r2SCAN+rVV10 run on Zn3BeTe4 (P3m1) finished: K0 = 54 GPa